{"compound": "gas-phase reaction Rh(allyl)(cod) + NH3 → Rh(NH2)(cod) + propene", "system": "cod: 1,5-cyclooctadiene", "method": "r2SCAN-D4//PBE0-D3(BJ)", "remark": "not checked against measurements", "heat of reaction at 298 K (ΔH, negative if exothermic) [kJ mol⁻¹]": 108.6}